Crystal, Symmetry, System, Method, Remark, Valence band maximum below the vacuum level [eV]
(100) Ga2PSb surface, Pmn2_1, 6.2-Å-thick slab, PBEsol, -, 5.27
YInN2, P4/nmm, "(100) surface, 6.9 Å film", HSE06@PBE, -, 4.57
(001) α-lead(II) fluoride surface, Pnma, 15.3-Å-thick slab, HSE06@PBE, -, 7.30
MoSTe, P-3m1, "sheet, 1 layer", LDA, doubtful, 4.73
SnSSe, C2/m, "isolated sheet, N = 2 layers", HSE06@PBE, -, 6.55
(11-20) Zn2CdMgS4 surface, P3m1, 3.9-Å-thick slab, r2SCAN, -, 6.54
(010) Al4P2AsSb surface, Cm, 10.1-Å-thick slab, HSE06, -, 5.68
diamond-cubic Ge, Fd-3m, "(110) surface, 4.0 Å film, hydrogen-capped", PBE, -, 4.90
(010) GeSi2N4 surface, P2_1/m, 7.4-Å-thick slab, PBE, -, 5.84
InGaAlSb3, Imm2, "(100) surface, 4.4 Å film", PBEsol+D3, -, 4.76
(100) Si2CGe surface, Pmn2_1, 8.4-Å-thick slab, PBEsol, -, 4.82
InAlP2, P3m1, "(11-20) surface, 6.0 Å film", HSE06@PBE, -, 6.02
(010) AgY2KO4 surface, C2/m, 8.6-Å-thick slab, PBE, -, 4.29
ZrHfSe4, P2_1/m, "isolated sheet, N = 2 layers", PBE+D3(BJ), -, 5.46
SnGeO4, P21/c, "(010) surface, 9.3 Å film", PBEsol, -, 8.09
Li2VAlO4, -, "(100) film, about 10 Å thick (on the ordered crystal's own axes), with Co for the outermost V", PBEsol, -, 3.61